Computed values

Calculations on P substituting for O in Na2Ba2UO2S4 in P-1 (1 in 6) with vdW-DF2 yield a total magnetization of the cell of 1 μ_B and a largest local spin magnetic moment μ_spin of 0.962 μ_B.